DFT results

According to HSE06+SOC, free holes in CuGaOS (P2<sub>1</sub>/c) has a 900 K Seebeck coefficient when doped to 1e+18 carriers per cubic centimeter of 783 uV/K, a 900 K Seebeck coefficient when doped to 1e+19 carriers per cubic centimeter of 591 uV/K, a 900 K Seebeck coefficient when doped to 1e+20 carriers per cubic centimeter of 393 uV/K and a 900 K Seebeck coefficient when doped to 1e+21 carriers per cubic centimeter of 194 uV/K.

At the r2SCAN meta-GGA level, cubic tin tungstate shows a heat of formation of -2.0 eV per atom. When SnWO4 (phase not stated) is measured, the formation enthalpy is -1163 kJ/mol (298 K).